Sn3GeTe4 (R3m), -2.4% biaxial strain in the (10-10) plane by PET-OMat-S (machine-learned potential) -> strain energy per atom 5.075 meV/atom, avg. in-plane stress (+ = tension) -1.006 GPa
TaNbNi6 (Pmm2), -0.75% biaxial strain in the (100) plane by SevenNet-l3i5 (machine-learned potential) -> strain energy per atom 1.415 meV/atom, avg. in-plane stress (+ = tension) -2.482 GPa
WMo3S4Se4 (P3m1, trigonal), -1.2% equibiaxial strain in (0001) by PET-OMat-S+D3(BJ) (machine-learned potential) -> strain energy per atom 4.116 meV/atom, avg. in-plane stress (+ = tension) -3.001 GPa
MgCdTe2 (I-42d, tetragonal), ε_[001] = +2%, uniaxial by PBE -> strain energy per atom 0.966 meV/atom, uniaxial stress σ (positive in tension) 0.473 GPa